Computed values

Compound  Space group  System  Method  Result
Na2OsSe4  P-62m  -  r2SCAN+rVV10  calculated band gap 0.00 eV
Mo3TaS8  Imm2  -  PBE+D3(BJ)  longest distance from S to its first shell of neighbours 2.441 Å
ZnCoTe2  P-3m1  [11-20] axis strained by +1.5%, remaining dimensions unchanged  rSCAN  density of states within about 0.2 eV of the Fermi level 0.723 states/eV per atom; mean Fermi velocity 4.146 10⁵ m/s
MgCd2Hg3Se6  P3m1  +2% uniaxial strain along [1-100]  PET-OMat-S (machine-learned potential)  volume 30.0 Å³/atom